Computed values

With HSE06-D3(BJ)//r2SCAN+rVV10, we obtain for a neutral Te atom on P's site in pristine mixed-dimer-terminated InP(001)-2×4 (surface supercell of 2.77 nm²) (remark: r2SCAN+rVV10 missed its lab check) a segregation energy from the seventh atomic layer to the top atomic layer (negative if favourable) of -1.20 eV, a segregation energy from the seventh atomic layer to the third atomic layer (negative if favourable) of -0.63 eV and a segregation energy from the seventh atomic layer to the fifth atomic layer (negative if favourable) of -0.20 eV.

Calculations on a neutral Sb atom on P's site in pristine mixed-dimer-terminated InP(001)-2×4 (surface supercell of 2.77 nm²) with HSE06-D3(BJ)//r2SCAN+rVV10 (remark: r2SCAN+rVV10 missed its lab check) yield a segregation energy from the seventh atomic layer to the top atomic layer (negative if favourable) of -0.73 eV, a segregation energy from the seventh atomic layer to the third atomic layer (negative if favourable) of -0.35 eV and a segregation energy from the seventh atomic layer to the fifth atomic layer (negative if favourable) of -0.13 eV.